Simulation summary

amorphous HfO2 with 6.7 OH/nm², reaction O-H* + HfCl4 → O-HfCl3* + HCl at a full inhibitor layer of butyl(dimethylamino)dimethylsilane (bound by SiMe2(nBu)(NMe2) + H* → SiC6H15* + C2H7N; 2.5 per nm²), cell footprint 1.19 nm² by r²SCAN+rVV10 (remark: one patch of a glass that a learned potential made) -> dTS(H–Cl), reacting atoms 1.35 Å, dTS(Hf–O), reacting atoms 1.96 Å, dTS(O–H), reacting atoms 1.62 Å, dTS(Hf–Cl), reacting atoms 3.33 Å